Calculated properties

rVV10 run on tetragonal VPd₆In [P4/mmm, #123] finished: volume = 15.9 Å³/atom
SevenNet-l3i5+D3(BJ) (machine-learned potential) run on monoclinic C₅Cl₃BrOS [P2₁/c, #14] finished: shear modulus (Hill average) = 3.15 GPa, Young's modulus (Hill average) = 8.08 GPa, Poisson's ratio (Hill average) = 0.283
HSE06 run on monoclinic Sc₄SbTe₄ [C2/m, #12], uniaxial strain ε = -2% along [001] finished: volume = 27.4 Å³/atom
PBEsol+D3 run on C18H12N2Te2 [C2] finished: mean electron effective mass = 1.12 m_e
G0W0+BSE run on orthorhombic Ge₂H₆O₂S [Cmcm, #63] finished: binding energy of the lowest direct exciton = 1.183 eV, energy of the lowest bright exciton = 4.629 eV, refractive index at 589 nm with excitons = 1.771
HSE06 run on trigonal BaPbAu₂As₂ [P-3m1, #164], (11-20) plane strained biaxially by +1.6%, remaining dimensions unchanged finished: density of states within about 0.2 eV of the Fermi level = 0.102 states/eV per atom
PBEsol run on tetragonal Na₄SO₅ [I4, #79] finished: formation energy = -1.51 eV/atom
LDA run on ScHf2As [Cmcm] (remark: doubtful: it includes the strain energy of another functional's geometry) finished: formation energy = -0.67 eV/atom
PBEsol run on rhombohedral LiZnSeH [R-3m, #166] finished: volume = 15.5 Å³/atom
r2SCAN run on cubic Be₃HgSe₄ [P-43m, #215] finished: volume = 20.0 Å³/atom
MACE-MPA-0 (machine-learned potential) run on V8CrTa [C2/m] finished: formation energy = 0.01 eV/atom
r2SCAN run on monoclinic AlTi [C2/m, #12] finished: density of states within about 0.2 eV of the Fermi level = 0.888 states/eV per atom
HSE06 run on cubic V₃Rh [Pm-3n, #223] (remark: doubtful) finished: density of states within about 0.2 eV of the Fermi level = 0.312 states/eV per atom
MACE-MPA-0 (machine-learned potential) run on HfZr3Co4Ni4In4 [P-43m] finished: volume = 15.6 Å³/atom
PBEsol run on orthorhombic Mg₂CdSe₂Te [Cmc2₁, #36] finished: hole mass (harmonic mean over directions) = 0.422 m_e
r2SCAN run on tetragonal MgCdRh₈Zn₄Ge₂ [I4/mmm, #139] finished: elastic constant C33 = 256.8 GPa, elastic constant C44 = 98.73 GPa, Poisson's ratio (Hill average) = 0.302, longitudinal speed of sound in a polycrystal = 5.396 km/s, transverse speed of sound in a polycrystal = 2.872 km/s, elastic Debye temperature = 397.6 K
vdW-DF-C09 run on cubic Mo₃IrN [Pm-3m, #221] finished: density of states within about 0.2 eV of the Fermi level = 0.883 states/eV per atom
HSE06+D3 run on orthorhombic carbon dioxide (CO₂) [Pnma, #62], relaxed from Pnma finished: lattice constant b = 5.291 Å, lattice constant c = 3.783 Å, density = 1.590 g/cm³, mean distance to the nearest neighbour = 1.162 Å, shortest distance from C to another atom = 1.162 Å; vs measured: CO2 (solid, Pa-3): density = 1582 kg/m³ (183 K)
HSE06 run on Mn3Se4 [P63/m], spins alternating (0001) planes finished: largest spin moment on one atom = 4.236 μB
PET-OMat-S (machine-learned potential) run on rhombohedral PdAlSn [R3m, #160] finished: volume = 19.1 Å³/atom
r2SCAN run on rhombohedral manganese sesquioxide (Mn₂O₃) [R-3, #148] finished: net magnetic moment = 0.01 μB/atom
HSE06 run on tetragonal BaNiSn₃ [I4mm, #107] (remark: doubtful: it includes the strain energy of another functional's geometry) finished: formation energy = -0.51 eV/atom
r2SCAN run on tetragonal CoPtNi₂Al₄ [P4mm, #99] finished: bulk modulus = 183 GPa
HSE06+D3 run on C6H6BIO2 [P-1], at 0.5 GPa finished: longest distance from B to its first shell of neighbours = 1.364 Å, change in volume = -4.674 %
SevenNet-0 (machine-learned potential) run on NiZn2Cu4 [R3m] finished: bulk modulus = 132 GPa
PBEsol run on orthorhombic SrNiF₄ [Cmcm, #63] finished: volume = 13.5 Å³/atom
HSE06 run on B5PAs3Sb [R3m], +1% biaxial strain in the (10-10) plane finished: calculated band gap = 0.96 eV
PET-OMat-S (machine-learned potential) run on tetragonal Rh₄AuSn₃ [P4/mmm, #123] finished: volume = 16.9 Å³/atom
optB88-vdW run on tetragonal SrGeTe₂ [P4/mmm, #123] (remark: doubtful) finished: hole mass (harmonic mean over directions) = 0.152 m_e
HSEsol run on rhombohedral La₂NiTiO₆ [R-3, #148] (remark: not the ground state) finished: calculated band gap = 4.15 eV
HSE06 run on orthorhombic BeCu₂PbTe₄ [Ama2, #40] (remark: doubtful: it includes the strain energy of another functional's geometry) finished: formation energy = -0.22 eV/atom
vdW-DF-C09 run on hexagonal Ti₆CoS₂ [P-62m, #189] finished: density of states within about 0.2 eV of the Fermi level = 0.685 states/eV per atom